compound & system & theory & remark & C_Q(⁷¹Ga) [MHz] & asymmetry ηQ of the quadrupole coupling tensor \\
\hline
amorphous In-Ga-O with In:Ga = 1:5 & Ga atom (with a share of the trapped electrons; neighbours O at 1.92, 1.93, 2.00 and 2.15 Å; nearest metal Ga at 2.44 Å; 1.85 Å from the defect) at an O vacancy (charge 0; the missing O was bonded to 3 Ga; nearest metals Ga at 1.5 Å, Ga at 1.8 Å, Ga at 2.1 Å, Ga at 3.2 Å and Ga at 3.5 Å) & DFT-r2SCAN & such values missed their lab check; a learned potential made the glass; the sign means little, as η is near 1 & -25.6 & 0.92 \\